Computed values

Task: estimate the LAK on r²SCAN geometries result for an In atom (neighbours O at 2.12, 2.17, 2.21, 2.28 and 2.39 Å; H at 1.95 Å; nearest metal Ga at 3.07 Å; 1.95 Å from the defect) at an O vacancy holding two H (charge +1; as two H on metals; the missing O was bonded to 1 In and 3 Zn; nearest metals Zn at 1.8 Å, In at 2.0 Å, Zn at 2.1 Å, Zn at 3.0 Å and Zn at 3.1 Å) in low-density non-crystalline InGaZnO4 (mass density 4.75 g/cm³) (remark: a learned potential made the glass; the structure isn't a minimum in HSE06; this form is never the stable one in HSE06).
Answer: local s spin magnetization inside the PAW sphere 0.007 electrons, p-orbital spin population in the atom's PAW sphere 0.010 electrons and d spin density integrated over the atom's PAW sphere 0.004 electrons